Computed values

Q: What does scalar-relativistic r²SCAN give for the Al–Pt pair (neutral atoms, isolated) (lowest state found, head-on (180° c.m. scattering), c.m. energies) (remark: not checked against measurements; lacks spin-orbit coupling, which matters here)?
A: The apsis of the collision at 1 eV is 1.650 Å, the apsis of the collision at 3 eV is 1.592 Å, the apsis of the collision at 10 eV is 1.461 Å, the apsis of the collision at 30 eV is 1.275 Å and the apsis of the collision at 100 eV is 1.031 Å.

Task: estimate the scalar-relativistic PBE0 result for the Ar–Ta pair (neutral atoms, isolated) (lowest state found, head-on (180° c.m. scattering), c.m. energies) (remark: not checked against measurements; lacks spin-orbit coupling, which matters here).
Answer: apsis of the collision at 1 eV 2.257 Å, apsis of the collision at 3 eV 1.967 Å, apsis of the collision at 10 eV 1.669 Å, apsis of the collision at 30 eV 1.387 Å and apsis of the collision at 100 eV 1.084 Å

Task: estimate the scalar-relativistic PBE0 result for the Cd–Hg pair (neutral atoms, isolated) (lowest state found, head-on (180° c.m. scattering), c.m. energies) (remark: not checked against measurements).
Answer: apsis of the collision at 1000 eV 0.759 Å and apsis of the collision at 3000 eV 0.558 Å

Q: What does scalar-relativistic CCSD(T) give for the Be–Te pair (neutral atoms, isolated) (lowest state found, head-on (180° c.m. scattering), c.m. energies) (remark: not checked against measurements)?
A: The apsis of the collision at 1 eV is 1.627 Å, the apsis of the collision at 3 eV is 1.537 Å, the apsis of the collision at 10 eV is 1.352 Å, the apsis of the collision at 30 eV is 1.102 Å, the apsis of the collision at 100 eV is 0.811 Å and the apsis of the collision at 300 eV is 0.589 Å.

Q: What does scalar-relativistic PBE0 give for the Nb–W pair (neutral atoms, isolated) (lowest state found, head-on (180° c.m. scattering), c.m. energies) (remark: not checked against measurements; lacks spin-orbit coupling, which matters here)?
A: The apsis of the collision at 1 eV is 1.678 Å, the apsis of the collision at 3 eV is 1.624 Å, the apsis of the collision at 10 eV is 1.513 Å, the apsis of the collision at 30 eV is 1.360 Å and the apsis of the collision at 100 eV is 1.147 Å.

Q: What does scalar-relativistic Hartree-Fock give for the N–Zr pair (neutral atoms, isolated) (lowest state found, head-on (180° c.m. scattering), c.m. energies) (remark: not checked against measurements)?
A: The apsis of the collision at 1000 eV is 0.4164 Å and the apsis of the collision at 3000 eV is 0.2686 Å.

Q: What does scalar-relativistic Hartree-Fock give for the F–Sr pair (neutral atoms, isolated) (lowest state found, head-on (180° c.m. scattering), c.m. energies) (remark: not checked against measurements)?
A: The apsis of the collision at 1 eV is 1.546 Å, the apsis of the collision at 3 eV is 1.480 Å, the apsis of the collision at 10 eV is 1.328 Å, the apsis of the collision at 30 eV is 1.113 Å, the apsis of the collision at 100 eV is 0.869 Å and the apsis of the collision at 300 eV is 0.664 Å.

Q: What does scalar-relativistic MP2 give for the Ar–Zn pair (neutral atoms, isolated) (lowest state found, head-on (180° c.m. scattering), c.m. energies) (remark: not checked against measurements)?
A: The apsis of the collision at 1000 eV is 0.508 Å and the apsis of the collision at 3000 eV is 0.337 Å.